First-principles data

Q: What does r²SCAN molecular dynamics give for the recoil ejection of SiCl from the surface of Si0.5Ge0.5(100)-(2×1) fully H-terminated on the dimers, with 4.9 Cl per nm² on former H sites (T = 0 K, supercell area 1.22 nm², one trajectory following a 7.965 eV outward normal recoil of the whole SiCl species, with its Si atom 2.03 Å deeper than the topmost atom and 3 Si–Ge bonds to the surface)?
A: The kinetic energy of SiCl along the surface normal at t = 12.22 fs is 6.84 eV, the kinetic energy of SiCl along the surface normal at t = 23.82 fs is 4.94 eV, the kinetic energy of SiCl along the surface normal at t = 36.7 fs is 3.37 eV, the kinetic energy of SiCl along the surface normal at t = 54.3 fs is 2.44 eV, the kinetic energy of SiCl along the surface normal at t = 74.1 fs is 1.90 eV and the kinetic energy of SiCl along the surface normal at t = 96.1 fs is 1.47 eV.